compound; case; functional; remark; initial-state O 1s core-level binding energy shift relative to the O average in the defect-free film [eV]; defect-induced initial-state shift in the O 1s binding energy of the same atom [eV]
amorphous InGaZnO₄ (a-InGaZnO₄); "O atom (bonded to 2 In and 1 Ga; 1.55 Å from the defect) at interstitial H (charge +1; as a hydroxyl; nearest metals In at 2.5 Å, Ga at 2.5 Å, Zn at 2.5 Å, In at 2.5 Å and In at 3.0 Å)"; r2SCAN; "not checked against measurements; a learned potential made the glass; without the cell's charged background, about 0.2 eV higher per unit of positive charge; with the core hole its sign may differ"; 0.10; 0.44